Calculated properties

PBEsol on rescaled r2SCAN geometries run on TiAl (P4/mmm), He trapped at a vacancy of Al (remark: not checked against measurements; run without spin, though r2SCAN would give the crystal moments) finished: log₁₀ c_v for 50% He trapping at 100 °C (c_v in vacancies per host atom) = -30.0, log₁₀ c_v for 50% He trapping at 400 °C (c_v in vacancies per host atom) = -17.1, log₁₀ c_v for 50% He trapping at 800 °C (c_v in vacancies per host atom) = -11.2
BEEF-vdW on rev-vdW-DF2 geometries run on 4H-SiC(0001):OH, with a 1:1 ratio of OH to top-layer Si atoms, ordered monolayer of the aminosilane C14H16F17NSi (O-H* + R-SiMe2(NMe2) → O-SiMe2R* + HNMe2, R = 1H,1H,2H,2H-perfluorodecyl) (remark: not checked against measurements; on the hexagonally stacked one of this polytype's two terraces; a small difference, which magnifies errors; at one density or more, the reference surface relaxed to a lower form) finished: energy change per molecule added on taking the packing density from 2.04 to 2.44 per nm² (negative if energy is released) = 0.5 eV, energy change per molecule added on taking the packing density from 2.44 to 3.05 per nm² (negative if energy is released) = -0.6 eV
r2SCAN on HSE06 geometries run on ferroelectric orthorhombic HfO2, Sr-Sr pair (SrHf–SrHf), charge 0, spin 1, about C1 symmetry, nucleus: Hf with 7 O at 2.02 to 2.27 Å, 4.01 Å from the atom with the most spin (remark: the electron may be partly the host's own; the isotropic part lacks core polarization) finished: A_iso(¹⁷⁷Hf) = 11.7 MHz, ¹⁷⁷Hf anisotropic hyperfine parameter b (A∥ = a + 2b) = 3.09 MHz
HISS run on Si vacancy plus 4 H atoms near the interface of HfO2 on an Si(001) substrate, 3.1 Å deep in Si, interface 1, top HfO2/Si(001) interface (remark: one site in one model; not checked against measurements) finished: E_bind (positive = bound) referenced to 4 H atoms in vacuum, E_F = E_C of Si = 12.11 eV
DFT (r2SCAN) run on amorphous Ga-Zn oxide (Ga:Zn = 1:1), O atom (bonded to 1 Ga and 2 Zn; 3.73 Å from the defect) at interstitial H (charge -1; as a hydroxyl; nearest metals Zn at 2.4 Å, Ga at 2.5 Å, Ga at 2.6 Å, Zn at 2.6 Å and Ga at 2.9 Å) (remark: not checked against measurements; a learned potential made the glass; metals trap two of the electrons; without the cell's charged background, about 0.2 eV higher per unit of positive charge; with the core hole its sign may differ) finished: initial-state oxygen 1s core-electron binding energy minus its mean value in the film without defects = -0.31 eV, O 1s BE shift (initial state only, same atom, defective minus pristine) = 0.06 eV
DFT (r2SCAN) run on cubic BAs, C-vacancy pair (CAs–VB), charge 0, C3v symmetry, local vibrational mode: the highest of 5, 2-fold degenerate (remark: another spin is lower in r2SCAN) finished: fraction of the mode's kinetic energy localized on the defect's C atom = 0.59, largest single-atom fractional contribution to the mode kinetic energy among the 3 B neighbors 1.62 Å away from the C of the defect = 0.13, kinetic energy fraction of the mode localized on the 2nd largest contributor of the 3 B neighbors at 1.62 Å from the defect C = 0.13, 3rd largest fractional contribution to the mode kinetic energy among the 3 B neighbors 1.62 Å away from the C of the defect = 0.13
rev-vdW-DF2 run on the reaction AlH3(N(CH3)3)* → AlH3* + N(CH3)3* on Ru(0001) precovered with 3.1 Me-amd per nm², 1.59 nm² cell, Me-amd: N,N'-dimethylacetamidinate (remark: this method missed its lab check on clean surfaces' barriers; the barrier may be too high, as the path starts above the reactants' lowest state) finished: intrinsic activation energy of the surface step, from the adsorbed reactant = 0.73 eV, transition-state energy relative to the gas-phase reactant = -1.51 eV
hybrid DFT (HSE06) run on sapphire (Al2O3), Hg substituting for Al (HgAl), charge +2, spin 1/2, about C1 symmetry, nucleus: O with 3 Al at 1.84 to 1.96 Å and 1 Hg at 2.10 Å, 4.22 Å from the atom with the most spin finished: Fermi contact hyperfine coupling a_iso of ¹⁷O = -40.3 MHz, anisotropic ¹⁷O hyperfine coupling constant b (A∥ = a + 2b) = -44.0 MHz, e²qQ/h for ¹⁷O = -5.80 MHz, electric field gradient asymmetry parameter = 0.51, Voronoi atomic spin population ρ = 0.250 electrons, s contribution to the site's PAW-sphere spin magnetisation = 0.007 electrons
ωB97X-D3(BJ) run on the product complex of the gas-phase ligand exchange InCl3 + GeH4 → InHCl2 + GeH3Cl, singlet finished: In–Cl separation for the bond that undergoes scission in the reaction = 2.67 angstrom, Mayer bond order of the In–Cl bond broken in the reaction = 0.32, Ge–H separation for the bond that undergoes scission in the reaction = 5.10 angstrom, Mayer bond order of the Ge–H bond broken in the reaction = 0.00, distance between the In and H atoms that become bonded in the reaction = 1.69 angstrom, indium-hydrogen bond order from Mayer analysis for the bond that the reaction forms = 0.95
hybrid DFT (HSE06) run on rutile GeO2 (P42/mnm), Al on Ge's site next to Si on Ge's site, charge 0, spin 1/2, about Cs symmetry, nucleus: O with 1 Si at 1.78 Å and 2 Ge at 1.90 to 1.95 Å, 2.54 Å from the atom with the most spin, mean of 2 alike finished: Fermi contact hyperfine coupling a_iso of ¹⁷O = -3.52 MHz, anisotropic ¹⁷O hyperfine coupling constant b (A∥ = a + 2b) = -5.80 MHz, e²qQ/h for ¹⁷O = 6.94 MHz, electric field gradient asymmetry parameter = 0.07, Voronoi atomic spin population ρ = 0.029 electrons, s contribution to the site's PAW-sphere spin magnetisation = 0.001 electrons
r2SCAN+rVV10 run on Mo(110)-(2×1)-O surface, 0.5 ML O in threefold hollows, band of the bend of OH bonded to three Mo (the higher in wavenumber of 2 such; one mode per cell) at the reacting site after the step H2O → OH* + H* (H2O dissociates at a bond to H), 1.1 nm² per periodic cell (remark: not checked against measurements; the product may have lower forms) finished: IR band intensity per simulation cell (electric field along the surface normal) = 0.7 km/mol
ωB97X-D3(BJ) run on transition state of the gas-phase protolysis Ni(CH2CHCH2)Cp + CH3C(O)OH → Ni(CH3C(O)O)Cp + CH3CHCH2, singlet reaction channel (remark: spin-contaminated) finished: incipient H–C bond distance = 1.44 angstrom, BO_Mayer(H–C) of the forming bond = 0.50
hybrid DFT (HSE06) run on BN (F-43m), vanadium substituting for B, charge -1, spin 3/2, about C3v symmetry, nucleus: N with 4 B at 1.53 to 1.57 Å, 4.03 Å from the atom with the most spin, mean of 3 alike finished: smallest-magnitude principal value of the ¹⁴N hyperfine tensor = 4.00 MHz, intermediate-magnitude principal value of the ¹⁴N hyperfine tensor = 4.02 MHz, principal ¹⁴N hyperfine coupling constant of largest magnitude = 4.52 MHz, core-polarization correction to the ¹⁴N Fermi-contact hyperfine coupling = -0.02 MHz
PBE0-D3(BJ)//ωB97X-D3(BJ) run on an intermediate of the gas-phase ligand exchange TiH3Cl + BH3 → TiH4 + BH2Cl, singlet, with both the old and the new bonds (remark: not checked against measurements) finished: ΔH(298 K) relative to separated reactants = -99.1 kJ mol⁻¹
r2SCAN+rVV10 run on GaEt3 adsorbed on bare In0.5Ga0.5As(110), intact molecule, surface coverage 0.69 nm^-2 (remark: the alloy is an ordered stand-in) finished: Bader net charge on the adsorbed molecule or its fragments = -0.12 e, vacuum level shift ΔE_vac due to adsorption = -0.14 eV
LAK on r2SCAN geometries run on a-InGaZnO4 (low density, 5.53 g/cc), O vacancy holding one H (charge 0; as H on metal; the missing O was bonded to 1 Ga and 2 Zn; nearest metals Zn at 1.6 Å, Zn at 1.8 Å, Ga at 2.2 Å, Zn at 3.3 Å and Ga at 3.3 Å) (remark: not checked against measurements; a learned potential made the glass; this form is never the stable one in HSE06) finished: standard deviation of the full EPR spectrum due to In, Ga and H hyperfine splittings = 137.7 mT, overall ESR hyperfine broadening from In, Ga and H nuclei (standard deviation σ, single dominant nucleus excluded) = 6.0 mT, spin participation ratio (as a fraction of a cell of about 170 atoms) = 0.026
B2GP-PLYP-D3(BJ)//ωB97X-D3(BJ) run on gas-phase dissociation Te(NH2)(NHtBu) → Te(NHtBu) + NH2 (remark: not checked against measurements) finished: bond dissociation energy D_0 = 2.18 eV
DFT (r2SCAN) run on non-crystalline In-Ga oxide of metal composition In:Ga = 1:1, O atom (bonded to 2 In and 1 Ga; to 1 In and 2 Ga without the defect; 3.86 Å from the defect) at interstitial H (charge -1; as a hydroxyl; nearest metals Ga at 2.6 Å, In at 2.6 Å, In at 2.6 Å, Ga at 3.1 Å and In at 3.2 Å) (remark: not checked against measurements; a learned potential made the glass; it may ionize in a larger cell; metals trap two of the electrons, and in HSE06 such forms are almost never as stable as charge +1; includes a lasting rearrangement of the glass; without the cell's charged background, about 0.2 eV higher per unit of positive charge; with the core hole its sign may differ) finished: initial-state oxygen 1s core-electron binding energy minus its mean value in the film without defects = -0.84 eV, O 1s BE shift (initial state only, same atom, defective minus pristine) = -0.42 eV
DFT (PBEsol) run on polar orthorhombic (Pca21) ZrO2 with Ho on 12.5% of the cation sites and compensating vacancies on 3.12% of the O sites, stress-free, one quasi-random Zr28Ho4O62 cell, single domain, axis 1 the long one and 3 along the polarization as counted from fluorite (remark: not checked against measurements; a more distorted form of the stress-free polar phase is lower) finished: piezoelectric strain coefficient d33 = -2.0 pm/V, piezoelectric strain coefficient d31 = 0.9 pm/V, piezoelectric strain coefficient d32 = -3.0 pm/V, piezoelectric strain coefficient d15 = 0.2 pm/V, piezoelectric strain coefficient d24 = 12.1 pm/V, effective thin-film piezoelectric constant d33,f, clamped in plane, along c = -2.78 pm/V
DFT (r2SCAN) run on amorphous In-Ga-Zn-O (In:Ga:Zn = 1:4:1), In atom (bonded to 5 O and 1 H; to 6 O without the defect; 2.17 Å from the defect) at an O vacancy holding two H (charge 0; as two H on metals; the missing O was bonded to 1 In, 1 Ga and 2 Zn; nearest metals Zn at 1.9 Å, Zn at 2.0 Å, In at 2.2 Å, Ga at 2.3 Å and Ga at 3.6 Å) (remark: such values missed their lab check, which had only other elements; a learned potential made the glass; includes a lasting rearrangement of the glass) finished: ¹¹⁵In C_Q = 337 MHz, quadrupolar asymmetry parameter η_Q = 0.31
PBEsol ΔSCF on HSE06 geometries run on SiO2 on polar GaN surfaces, Si atom (bonded to 3 O at 1.62 to 1.65 Å and 1 Ga at 2.49 Å; 2.9 Å from the defect's centre; 1.7 Å into the amorphous SiO2 from the interface at the Ga face (0001) of GaN) at an O vacancy with added H (charge -1; 0.9 Å into the amorphous SiO2 from the interface at the Ga face (0001) of GaN) in a stack (remark: atoms' shifts narrowly missed their lab check; one small model of the interface; atoms move off their sites; the frozen core made Si's shifts 12% too large in test molecules) finished: Si 2p BE shift (reference: mean peak position inside the amorphous SiO2, defect absent) = -1.89 eV, initial-state contribution to the Si 2p core-level shift relative to the mean line position inside defect-free amorphous SiO2 = -0.89 eV, Si 2p binding energy shift arising from final-state effects, relative to the average line inside the amorphous SiO2 in the absence of the defect = -1.00 eV
RPBE on rescaled r2SCAN geometries run on excess argon atom in a-WSi2, in one cell, at the highest saddle of the easiest endless path, with nearby atoms W 2.53, Si 2.72, Si 2.76, W 2.78 Å away, without zero-point energy (remark: not checked against measurements; for H in metallic glasses such barriers are mostly above the measured ones; a learned potential made the glass) finished: solution energy plus diffusion barrier per atom, from Ar gas = 8.33 eV
DFT (r2SCAN) run on NbC (Fm-3m), Sn substituting for C (SnC) (remark: not checked against measurements) finished: heat of solution of tin (references: bulk Sn, diamond-phase carbon) = 7.35 eV
DFT (r2SCAN) run on ZrO2:(Ca,Ta) in the polar Pca2₁ phase, on 6.25% and 12.5% of cation sites respectively, fully relaxed, one Zr26Ta4Ca2O64 special quasirandom structure (SQS), single-domain, x_1 along the long axis and x_3 along P, with P referenced to fluorite (remark: not checked against measurements) finished: elastic stiffness C44 = 78 GPa, elastic stiffness C55 = 71 GPa, elastic stiffness C66 = 109 GPa